DFT results

Compound & Case & Functional & Remark & Result \\
\hline
C at the (11-23)[1-100] symmetric tilt grain boundary in hcp Ru & most stable interstitial site, one solute atom per 0.83 nm² & r2SCAN meta-GGA & this method missed its lab check & solute trapping energy relative to an interstitial site in bulk Ru, negative if trapped -1.21 eV \\
amorphous HfO2 with 6.7 OH per nm², after adsorbing 6.7 HCl per nm² & removal of one surface atom as H2O(g), 1.20 nm² cell & rev-vdW-DF2//r2SCAN+rVV10 & not checked against measurements; a rebuilt layer, which a real surface needn't reach; an upper bound; one patch of a glass that a learned potential made & removal energy at the easiest site found, with any ligands taken from the surface 0.66 eV \\